{"formula": "a-In–Ga–Zn–O with cation ratio In:Ga:Zn = 5:1:3", "case": "O atom (of a hydroxyl; neighbours In at 2.18 Å (which has 6 O), In at 2.19 Å (6 O), In at 2.27 Å (5 O); H at 0.984 Å; 0.98 Å from the defect) at interstitial H (charge +1; as a hydroxyl; nearest metals In at 2.3 Å, In at 2.5 Å, In at 2.6 Å, Ga at 2.6 Å and In at 3.2 Å), 1 eV broadening, energy scale calibrated to ZnO's measured peak", "xc": "r2SCAN with half a core hole", "remark": "such values missed their lab check; a learned potential made the glass", "O K-edge XANES onset energy at σ = 0.25 Mb [eV]": 533.75, "E_centroid (O K-edge XAS, 528–548 eV) [eV]": 539.95, "1st peak energy in O K-XANES (of 2 peaks) [eV]": 536.0, "position of the 2nd of 2 oxygen K-edge absorption peaks [eV]": 541.4}
{"formula": "a-InGaZnO₄ model prepared by cooling at 3 K/ps", "case": "O atom (neighbours Ga at 1.81 Å (which has 4 O), Ga at 1.84 Å (4 O), Zn at 1.92 Å (4 O)), defect-free, quenched sample 4, 1 eV broadening, energy scale calibrated to ZnO's measured peak", "xc": "r2SCAN with a full core hole", "remark": "such values missed their lab check; a learned potential made the glass", "O K-edge XANES onset energy at σ = 0.25 Mb [eV]": 532.87, "E_centroid (O K-edge XAS, 528–548 eV) [eV]": 538.93, "1st peak energy in O K-XANES (of 3 peaks) [eV]": 536.2, "position of the 2nd of 3 oxygen K-edge absorption peaks [eV]": 539.0, "O K-edge photoabsorption peak location (no. 3 of 3) [eV]": 543.0}
{"formula": "a-In-Ga-O (cation ratio In:Ga = 3:1)", "case": "O atom (neighbours Ga at 1.90 Å (which has 5 O), In at 2.10 Å (5 O), In at 2.20 Å (6 O), In at 2.32 Å (6 O)), defect-free, quenched sample 3, 1 eV broadening, energy scale calibrated to ZnO's measured peak", "xc": "LAK with a full core hole on r2SCAN geometries", "remark": "such values missed their lab check; a learned potential made the glass", "O K-edge XANES onset energy at σ = 0.25 Mb [eV]": 532.26, "E_centroid (O K-edge XAS, 528–548 eV) [eV]": 538.55, "1st peak energy in O K-XANES (of 2 peaks) [eV]": 534.5, "position of the 2nd of 2 oxygen K-edge absorption peaks [eV]": 537.6}
{"formula": "amorphous form of Ga₂O₃", "case": "O atom (neighbours Ga at 1.85 Å (which has 4 O), Ga at 1.88 Å (4 O), Ga at 1.92 Å (4 O); 2.38 Å from the defect) at an O vacancy (charge +2; the missing O was bonded to 3 Ga; nearest metals Ga at 2.4 Å, Ga at 2.4 Å, Ga at 3.0 Å, Ga at 3.2 Å and Ga at 3.5 Å), 1 eV broadening, energy scale calibrated to ZnO's measured peak", "xc": "r2SCAN with half a core hole", "remark": "such values missed their lab check; a learned potential made the glass; includes a lasting rearrangement of the glass", "O K-edge XANES onset energy at σ = 0.25 Mb [eV]": 533.01, "E_centroid (O K-edge XAS, 528–548 eV) [eV]": 539.34, "1st peak energy in O K-XANES (of 3 peaks) [eV]": 535.5, "position of the 2nd of 3 oxygen K-edge absorption peaks [eV]": 539.5, "O K-edge photoabsorption peak location (no. 3 of 3) [eV]": 544.8}